wurtzite Al0.67Sc0.33N with Zn on 18.8% of the cation sites and compensating vacancies on 6.25% of the N sites, stress-free, one quasi-random Al23Sc16Zn9N45 cell, single domain / r2SCAN+rVV10 (remark: not checked against measurements) / piezoelectric stress constant e33: 2.39 C/m2 / piezoelectric stress constant e31: -0.53 C/m2 / piezoelectric stress constant e15: -0.16 C/m2 / e31,f: -2.23 C/m2
wurtzite AlN with Zn on 25% of the cation sites and Ta on 12.5% of the cation sites, stress-free, one quasi-random Al30Zn12Ta6N48 cell, single domain / GGA-PBEsol (remark: not checked against measurements) / piezoelectric stress constant e33: 1.83 C/m2 / piezoelectric stress constant e31: -0.51 C/m2 / piezoelectric stress constant e15: -0.27 C/m2 / e31,f: -1.29 C/m2
ZrO2:Ge (Pca2₁, Ge on 6.25% of cation sites), biaxially strained (0%) (001) film, one Zr30Ge2O64 special quasi-random supercell, monodomain state, direction 1 the long axis and direction 3 the polar axis, with P measured from fluorite / r²SCAN (remark: not checked against measurements) / piezoelectric stress constant e33: -1.74 C/m2 / piezoelectric stress constant e31: -2.49 C/m2 / piezoelectric stress constant e32: -2.08 C/m2 / piezoelectric stress constant e15: -0.44 C/m2 / piezoelectric stress constant e24: 0.96 C/m2
polar orthorhombic (Pca21) Hf0.5Zr0.5O2 with Ti on 6.25% of the cation sites, (111) film at -1% biaxial strain, one quasi-random Hf15Zr15Ti2O64 cell, single domain, axis 1 the long one and 3 along the polarization as counted from fluorite / r²SCAN (remark: not checked against measurements) / piezoelectric stress constant e33: -1.71 C/m2 / piezoelectric stress constant e31: -2.28 C/m2 / piezoelectric stress constant e32: -1.99 C/m2 / piezoelectric stress constant e15: -0.41 C/m2 / piezoelectric stress constant e24: 0.72 C/m2